{"compound": "wurtzite AlN", "space_group": "P6_3mc", "system": "Ga–vacancy defect pair (Ga_Al–V_Al), charge -1, spin 1, about C1 symmetry, nucleus: Al with 4 N at 1.87 to 1.89 Å, 1.87 Å from the atom with the most spin", "method": "DD-PBE0 on HSE06 geometries", "remark": "the isotropic part lacks core polarization", "isotropic ²⁷Al hyperfine coupling a [MHz]": -13.9, "axial ²⁷Al hyperfine coupling b (A∥ = a + 2b) [MHz]": 0.58}
{"compound": "corundum (Al2O3)", "system": "Re dopant on an Al site (Re_Al), charge +1, spin 3/2, about C3 symmetry, nucleus: Al with 6 O at 1.84 to 1.99 Å, 3.56 Å from the atom with the most spin, mean of 3 alike", "method": "PBEsol on HSE06 geometries", "remark": "the isotropic part lacks core polarization", "isotropic ²⁷Al hyperfine coupling a [MHz]": 6.02, "axial ²⁷Al hyperfine coupling b (A∥ = a + 2b) [MHz]": 0.80}